1. glassy CaMgSi2O6, reaction Ca-O + NH3 → Ca-NH2 + H-O of one molecule with one Ca-O bond, at one 2.44 Å bond picked as typical, with the attacked Ca bonded to 5 O, and the leaving O to 1 Si, 1 Mg and 2 Ca at angles of 90°, 95° and 123° to the bond, at the transition state: r²SCAN+rVV10 (remark: a learned potential made the glass; other bonds change too; a higher saddle may lie on the way) atoms-in-molecules (AIM) charge on the Ca undergoing attack 1.64 e, atoms-in-molecules (AIM) net charge of the leaving oxygen -1.52 e, Bader charge of the molecule-derived N -1.40 e, q_Bader(transferred H) 0.58 e